Compound & Symmetry & Method & Result \\
\hline
NbCoAl$_2$ & P4/mmm, #123 & DFT-r2SCAN & ⟨V$_{Bader}$⟩(Nb) 18.2 Å^3; ⟨V$_{Bader}$⟩(Co) 19.9 Å^3; ⟨V$_{Bader}$⟩(Al) 9.0 Å^3 \\
NiCuAs & P4/nmm, #129 & DFT-r2SCAN & ⟨V$_{Bader}$⟩(Ni) 10.5 Å^3; ⟨V$_{Bader}$⟩(Cu) 11.9 Å^3; ⟨V$_{Bader}$⟩(As) 17.4 Å^3 \\
BaTi6O12 & C2/m & r²SCAN+U & ⟨V$_{Bader}$⟩(Ba) 26.2 Å^3; ⟨V$_{Bader}$⟩(Ti) 7.1 Å^3; ⟨V$_{Bader}$⟩(O) 13.3 Å^3 \\
MgIrCuGa & F$\bar{4}$3m, #216 & DFT-r2SCAN & ⟨V$_{Bader}$⟩(Mg) 4.9 Å^3; ⟨V$_{Bader}$⟩(Ir) 24.4 Å^3; ⟨V$_{Bader}$⟩(Cu) 13.9 Å^3; ⟨V$_{Bader}$⟩(Ga) 12.8 Å^3 \\
CuInF$_6$ & R$\bar{3}$, #148 & DFT-r2SCAN & ⟨V$_{Bader}$⟩(Cu) 6.9 Å^3; ⟨V$_{Bader}$⟩(In) 11.1 Å^3; ⟨V$_{Bader}$⟩(F) 13.6 Å^3 \\
Nb$_2$S$_2$IBr & Imm2, #44 & r²SCAN+rVV10 & ⟨V$_{Bader}$⟩(Nb) 13.9 Å^3; ⟨V$_{Bader}$⟩(S) 25.5 Å^3; ⟨V$_{Bader}$⟩(I) 35.1 Å^3; ⟨V$_{Bader}$⟩(Br) 29.2 Å^3 \\
C$_5$H$_5$ClNO$_4$Re & P2$_1$/c, #14 & r²SCAN+rVV10 & ⟨V$_{Bader}$⟩(N) 12.3 Å^3; ⟨V$_{Bader}$⟩(H) 4.9 Å^3; ⟨V$_{Bader}$⟩(Re) 11.8 Å^3; ⟨V$_{Bader}$⟩(C) 10.0 Å^3; ⟨V$_{Bader}$⟩(O) 18.2 Å^3; ⟨V$_{Bader}$⟩(Cl) 29.0 Å^3 \\
Cu$_3$TiSe$_4$ & P$\bar{4}$3m, #215 & DFT-r2SCAN & ⟨V$_{Bader}$⟩(Cu) 15.0 Å^3; ⟨V$_{Bader}$⟩(Ti) 9.9 Å^3; ⟨V$_{Bader}$⟩(Se) 30.9 Å^3 \\
NiP$_2$O$_7$ & R$\bar{3}$, #148 & r²SCAN+U & ⟨V$_{Bader}$⟩(Ni) 6.5 Å^3; ⟨V$_{Bader}$⟩(P) 2.8 Å^3; ⟨V$_{Bader}$⟩(O) 14.0 Å^3 \\
Zn4Ga & R-3m & DFT-r2SCAN & ⟨V$_{Bader}$⟩(Zn) 14.7 Å^3; ⟨V$_{Bader}$⟩(Ga) 16.4 Å^3 \\
Rb$_2$AgBrCl$_6$ & I4/mmm, #139 & r²SCAN+rVV10 & ⟨V$_{Bader}$⟩(Rb) 31.2 Å^3; ⟨V$_{Bader}$⟩(Ag) 16.0 Å^3; ⟨V$_{Bader}$⟩(Br) 20.9 Å^3; ⟨V$_{Bader}$⟩(Cl) 31.7 Å^3 \\
Fr$_2$AgInF$_6$ & Fm$\bar{3}$m, #225 & DFT-r2SCAN & ⟨V$_{Bader}$⟩(Fr) 35.8 Å^3; ⟨V$_{Bader}$⟩(Ag) 19.3 Å^3; ⟨V$_{Bader}$⟩(In) 11.0 Å^3; ⟨V$_{Bader}$⟩(F) 14.8 Å^3 \\
TmAlSi & Cmcm, #63 & DFT-r2SCAN & ⟨V$_{Bader}$⟩(Tm) 15.9 Å^3; ⟨V$_{Bader}$⟩(Al) 13.0 Å^3; ⟨V$_{Bader}$⟩(Si) 27.5 Å^3 \\
Sr$_2$PtZn$_3$Ga$_4$ & P$\bar{4}$m2, #115 & DFT-r2SCAN & ⟨V$_{Bader}$⟩(Sr) 18.8 Å^3; ⟨V$_{Bader}$⟩(Pt) 26.1 Å^3; ⟨V$_{Bader}$⟩(Zn) 18.8 Å^3; ⟨V$_{Bader}$⟩(Ga) 20.2 Å^3 \\
Mn3Sn & Fm-3m & DFT-r2SCAN & ⟨V$_{Bader}$⟩(Mn) 14.3 Å^3; ⟨V$_{Bader}$⟩(Sn) 22.6 Å^3 \\
Y$_2$Ir$_4$ZnGe$_3$ & P$\bar{4}$m2, #115 & DFT-r2SCAN & ⟨V$_{Bader}$⟩(Y) 15.0 Å^3; ⟨V$_{Bader}$⟩(Ir) 22.6 Å^3; ⟨V$_{Bader}$⟩(Zn) 12.5 Å^3; ⟨V$_{Bader}$⟩(Ge) 14.5 Å^3 \\